DFT results

crystal  space group  system  theory  remark  result
rhombohedral CaBi2TiO6  R3, #146  -  GW (G0W0@HSE06)  -  computed smallest direct gap 4.334 eV; median energy of the optical transitions 7.295 eV
rhombohedral PbSrPBr  R3m, #160  uniaxial strain ∥ [1-100]: +1.5%  r²SCAN  -  mean electron mass 0.28 electron masses
monoclinic SnSSe  P2, #3  -  r²SCAN+D3(BJ)  -  computed smallest direct gap 0.780 eV
cubic Ba2UCuO6  Fm-3m, #225  -  PET-OMat-S (machine-learned potential)  without LO-TO splitting  top optical phonon 686 cm⁻¹
BaCeCo2O6  P4/mmm  -  PBEsol  -  density of states within about 0.2 eV of the Fermi level 0.849 states/eV per atom; spin polarisation near the Fermi level -69.49 %
tetragonal NaGaGeSe4  I-4, #82  -  MACE-MPA-0 (machine-learned potential)  -  elastic constant C44 17.48 GPa; Poisson's ratio (Hill average) 0.268; longitudinal speed of sound in a polycrystal 2.990 km/s; transverse speed of sound in a polycrystal 1.684 km/s; elastic Debye temperature 184.6 K
BaSrScSbO6  R3  on the lattice of BaSrScBiO6  PBEsol  -  mean electron mass 0.61 electron masses
monoclinic SnIBr2  C2/m, #12  -  mBEEF  -  computed smallest direct gap 2.465 eV
ScTaRu  Pmmm  -  r²SCAN  -  energy of formation -0.34 eV per atom
rhombohedral TaV2C2  R-3m, #166  +1.6% (11-20) biaxial strain  PET-MAD-S 1.6 (machine-learned potential)  -  volume 11.3 Å³ per atom
YF3  Pmmn  -  LDA  doubtful  mean electron mass 2.53 electron masses
rhombohedral Ba2BiSbO6  -  +1% (0001) biaxial strain  HSE06  -  onset of strong absorption (10 per μm) 3.954 eV; reflectance at 589 nm 13.31 %; refractive index at 589 nm 2.149; extinction coefficient at 589 nm 0.000; refractive index at 193 nm 1.934; extinction coefficient at 193 nm 0.828